## SnSi5C2 (space group Pmm2)
SCAN+rVV10 results
energy of formation: 0.56 eV per atom

## TiPtS4 (space group P2/m)
vdW-DF-C09 results
remark: doubtful: it includes the strain energy of another functional's geometry
energy of formation: -0.98 eV per atom

## β-digallium triselenide (space group No. 9)
HSE06 results
calculated band gap: 2.12 eV
experiment: band gap = 1.98 eV (β, 300 K, electrical)

## CsVCl3 (cesium vanadium trichloride) (space group No. 194), ε_biax = +1.5% in the (0001) plane, all other strains zero
M06-SX results
remark: doubtful: the run may have ended in a false, metastable or unconverged electronic or spin state
calculated band gap: 0.00 eV

## Cd2GeO4 (cadmium orthogermanate) (space group No. 139), cell parameters taken from Pb2GeO4
WC results
density of states within about 0.2 eV of the Fermi level: 0.106 states/eV per atom

## WIr3Co2 (space group No. 12)
PBEsol+DMFT results
largest lasting moment of a d shell in the paramagnet: 0.453 μB
largest instantaneous moment of a d shell: 1.543 μB
mass enhancement of the quasiparticles: 1.449

## Ti2NbWC3 (space group No. 8), biaxial ε∥ = -1.2%, (001) plane
r2SCAN results
energy relative to the unstrained cell: 4.987 meV/atom
mean in-plane stress, positive in tension: -5.756 GPa

## ZnPb4Se5 (space group No. 166)
HSE06 results
energy of formation: -0.57 eV per atom